Computed values

* ordered Zr₀.₅Ti₀.₅Si₂ in P2/c, neutral zirconium-on-titanium antisite defect (Zr_Ti), 36-atom cell, from the pure elements: SevenNet-l3i5 (machine-learned potential) defect formation energy 0.2 eV
* Ba2TiPbO6 in P4mm, neutral Ti interstitial, 30-atom cell, from the pure elements: r2SCAN+rVV10 (remark: doubtful: it includes the strain energy of another functional's geometry) defect formation energy -1.9 eV